Simulation summary

Within DFT-PBEsol, a (0001)-oriented Pu2O3 surface (P-3m1) (11.7 Å thin film) (remark: doubtful) is found to have a work function Φ of 3.31 eV.
Within DFT-PBEsol, a neutral N vacancy (site 3 of 5) in InGa3AlN5 (R3m) (40-atom cell, from the pure elements) is found to have a defect formation enthalpy ΔHf of 3.34 eV.
Within DFT-r2SCAN, Ti23PdIr8 (I-4m2) is found to have a N(E) within ~0.4 eV of EF of 1.151 states/eV per atom.
a (010)-oriented Fe2CoPt3 surface (Cmmm) (11.4 Å thin film) was studied in DFT-PBEsol, where its E_surf equals 2.53 J/m2.